With DFT-PBEsol, we obtain for neutral fluorine in an interstitial position (F_{i}) in orthorhombic manganese(IV) oxide (Pnnm, no. 58) (24-atom host supercell) a maximum atomic displacement in the host lattice of 0.294 Å.
Calculations on Sb substituting for Zn (site 1 of 4) in Cd2Zn4SeTe5 (P1) (1 in 8) with DFT (r2SCAN) (remark: doubtful: a label or description may not fit the structure that was computed) yield an average distance from the dopant site to its 4 nearest neighbors of 2.981 Å.